Calculated properties

Within r²SCAN+rVV10, the (22-1) surface of Tl2Sn2S3 [C2/c] is found to have a surface formation energy of 0.3 J m⁻².

Within phonons alone in PBEsol, at 300 K, with spin-orbit coupling, tetragonal Ru3Ti2Sc [No. 123] is found to have a ρph(300 K) with SOC of 4.76 micro-ohm cm and an electron mean free path at 300 K including spin-orbit coupling of 29.9 nm.

monoclinic In4Ag2Se7 [No. 5] was studied in r²SCAN+rVV10, where its volume equals 28 Å3/atom.

Within r²SCAN+rVV10, hexagonal ordered W0.25Mo0.75Se2 [No. 187] is found to have a κL along the highest-κ direction at 300 K (r2SCAN, BTE) of 49.96 W m-1 K-1.

K2CuO2 [Immm] (temperature: 300) was studied in r²SCAN+U (remark: without scattering by spins), where its lattice thermal conductivity along the most conductive direction at 300 K (BTE, r2SCAN+U) equals 9.90 W m-1 K-1, its directionally averaged isotopically pure lattice thermal conductivity κ_lat at 300 K from the Boltzmann transport equation with r²SCAN+U equals 5.02 W m-1 K-1, its r2SCAN+U phonon thermal conductivity in the a direction at 300 K from Boltzmann transport theory equals 1.78 W m-1 K-1, its r2SCAN+U phonon thermal conductivity in the b direction at 300 K from the Boltzmann transport equation equals 3.30 W m-1 K-1 and its κL along c at 300 K (r2SCAN+U, phonon BTE) equals 9.90 W m-1 K-1.

Within HSEsol, HgSn2Se3 [R3m] is found to have a computed VBM–CBM gap of 0.4 eV.

Cd3ZnSn4As8 [P-4] was studied in rev-vdW-DF2, where its E_form equals -0.1 eV per atom.

Ca2Ru2O7 [P21] was studied in DFT-r2SCAN (remark: without LO-TO splitting), where its maximum zone-center phonon frequency (no LO-TO splitting) equals 820 cm⁻¹.

orthorhombic ZrScTe3 [No. 44] was studied in DFT-r2SCAN, where its compression modulus equals 44 GPa.

Within a fit to the RPA's screening (on r²SCAN's bands), monoclinic Si17C18 [No. 8] is found to have an inverse screening length μ of 1.42 Å⁻¹.

Within r²SCAN+rVV10, B3N3H6 [P43212] is found to have a magnetic moment of 0.0 μ_B/atom.

CuZnAlWN4 [I-4] (temperature: 300) was studied in DFT-r2SCAN, where its lattice thermal conductivity along [001] at 300 K obtained by solving the BTE with r2SCAN force constants equals 12.40 W m-1 K-1.

tetragonal AuMg2Ag3Ge2Te8 [No. 81] was studied in r²SCAN+rVV10, where its volume equals 31 Å3/atom.

zinc-blende BP [F-43m] (temperature: 300) was studied in Boltzmann equation in r²SCAN, where its avg. lattice thermal conductivity (LTC) at 300 K with the r2SCAN meta-GGA equals 469.4 W m-1 K-1, its worst-direction phonon thermal conductivity kph at 300 K (Boltzmann transport, r2SCAN) equals 469.38 W m-1 K-1, its highest-to-lowest directional ratio of lattice thermal conductivity κl at 300 K obtained by solving the BTE with r2SCAN force constants equals 1.00, its r2SCAN BTE mode-averaged phonon linewidth normalized by frequency at 300 K equals 0.15 % and its off-diagonal fraction κOD/κL at 300 K (BTE, r2SCAN) equals 0.11 %. In the lab, it shows a thermal conductivity of 490 W/(m K).

CdIn2SnP4 [I-4] was studied in HSE06+D3, where its computed minimum direct energy gap equals 1.34 eV, its computed band gap with SOC equals 1.31 eV, its mass per unit volume equals 4.93 g/cm^3 and its energy relative to competing phases equals 7 meV/atom.

Within r²SCAN+rVV10, BaTaO3 [Pm-3m] is found to have a modulus of rigidity of 103 GPa and a modulus of elasticity in tension of 264 GPa.

the rhombohedral Ir2Si3Te3(10-14) surface [No. 148] was studied in r²SCAN+rVV10, where its surface formation energy equals 1.2 J m⁻².

monoclinic BaC2O5 [No. 7] (start: r²SCAN) was studied in G0W0@r²SCAN, where its lowest direct Eg^QP (G0W0 from r2SCAN) equals 9.18 eV and its r2SCAN-based G0W0 direct–fundamental gap difference equals 0.03 eV.

fluorite CeO2 was studied in DFT-HSE06, where its magnetic moment equals 0.0 μ_B/atom.

Within r²SCAN, from the optical spectrum, orthorhombic Bi3Na [No. 47] is found to have an intraband plasma energy ħω_p of 7.11 eV.

Within r²SCAN+rVV10, the (10-11) surface of CsFeAlH6 [P312] (no spin) (remark: may be polar) is found to have a surface formation energy of 0.5 J m⁻².

orthorhombic ZnPdSc [No. 63] was studied in DFT-r2SCAN, where its mass per unit volume equals 7.03 g/cm^3, its energy relative to competing phases equals -42 meV/atom, its cohesive energy equals 3.94 eV per atom and its DOS at EF equals 0.53 per eV per atom.

Within DFT-r2SCAN, cubic Mg2GeO4 [No. 227] (temperature: 300) is found to have a κL along the highest-κ direction at 300 K (r2SCAN, BTE) of 34.13 W m-1 K-1, an average LTC at 300 K excluding isotope scattering, from r2SCAN Boltzmann transport calculations of 35.78 W m-1 K-1, a proportion of heat-carrying phonon scattering due to four-phonon interactions in an r2SCAN BTE calculation at 300 K of 3.0 %, a Λ at κ_cum/κL = 0.5 (r2SCAN phonon BTE, 300 K) of 116.9 nm, a κph,a (300 K, r2SCAN BTE) of 34.13 W m-1 K-1 and a lattice thermal cond. κ_latt ∥ b (T = 300 K, r2SCAN, Boltzmann eq.) of 34.13 W m-1 K-1.

monoclinic Ga2CuF7 [No. 15] was studied in r²SCAN+D4, where its mass per unit volume equals 4.54 g/cm^3 and its energy relative to competing phases equals 78 meV/atom.